{"compound": "clean GaAs (110) facet", "system": "reaction SiH4(g) → SiH3* + H* (dissociative adsorption; SiH3 goes to the As atom and H to the Ga atom) at two bonded surface atoms (bare Ga and bare As), surface cell area 1.35 nm²", "method": "transition-state theory on rev-vdW-DF2//r²SCAN+rVV10", "remark": "r2SCAN+rVV10 missed its lab check on barriers; a lower path may exist", "log10 of the rate in s⁻¹ per unoccupied site for gas-phase reactant at 1 Torr crossing the barrier at 400 °C": -4.1, "log10 of the rate in s⁻¹ per unoccupied site for gas-phase reactant at 1 Torr crossing the barrier at 550 °C": -2.7, "log10 of the rate in s⁻¹ per unoccupied site for gas-phase reactant at 1 Torr crossing the barrier at 700 °C": -1.7, "log10[k(400 °C)/s⁻¹], starting from the adsorbed state": 3.3, "log10[k(550 °C)/s⁻¹], starting from the adsorbed state": 4.9}
{"compound": "gas-phase dissociative ionization e⁻ + tBuCl → CH3CClCH3⁺ + CH3 + 2 e⁻", "system": "parent molecule: tert-butyl chloride", "method": "CCSD(T)//ωB97X-D3(BJ)", "thermodynamic threshold (T = 0 K) [eV]": 10.98}
{"compound": "Pt(111)/wz-Al0.67Sc0.33N(0001)/Pt(111) heterostructure under short-circuit conditions", "system": "12 cation planes thick, ordered alloy with zigzag chains of the rarer cation, fcc Pt strained to fit the film, abrupt single-domain model, at the interface that the polarization points away from", "method": "r²SCAN+rVV10", "remark": "not checked against measurements", "areal density of contacts between nitrogen in the film and platinum in the electrode [per nm²]": 10.9, "d_min(N_film–Pt_electrode) [Å]": 2.09, "interatomic distance averaged over N(film)···Pt(electrode) contacts [Å]": 2.12, "areal density of contacts between scandium in the film and platinum in the electrode [per nm²]": 14.5, "d_min(Sc_film–Pt_electrode) [Å]": 2.66, "interatomic distance averaged over Sc(film)···Pt(electrode) contacts [Å]": 3.32}
{"compound": "hydroxylated α-cristobalite SiO2(101) with 4.9 single silanols per nm²", "system": "reaction O-Si(SiCl3)Cl2* + H2O → O-Si(SiCl3)Cl(OH)* + HCl (co-reactant's ligand exchange; following O-H* + Si2Cl6 → O-Si(SiCl3)Cl2* + HCl; the grafted Si is bonded to one O of the surface; SiCl3 = trichlorosilyl), surface cell area 1.63 nm²", "method": "transition-state theory on ωB97M-V//r²SCAN+rVV10 with a CCSD(T) cluster correction", "remark": "r2SCAN+rVV10 missed its lab check on barriers", "log10 of the rate in s⁻¹ per unoccupied site for gas-phase reactant at 1 Torr crossing the barrier at 100 °C": 1.3, "log10 of the rate in s⁻¹ per unoccupied site for gas-phase reactant at 1 Torr crossing the barrier at 200 °C": 1.5, "log10 of the rate in s⁻¹ per unoccupied site for gas-phase reactant at 1 Torr crossing the barrier at 300 °C": 1.6, "log10 of the rate in s⁻¹ per unoccupied site for gas-phase reactant at 1 Torr crossing the barrier at 400 °C": 1.7, "log10[k(100 °C)/s⁻¹], starting from the adsorbed state": 4.6, "log10[k(200 °C)/s⁻¹], starting from the adsorbed state": 6.2}